DFT results

Compound; Symmetry; Functional; n(O 2p) per atom summed over filled states; Oxygen 2p band centre (filled states only, valence band top at zero) [eV]
K3PmSm2O6; #12; DFT-r2SCAN; 5.0; -0.94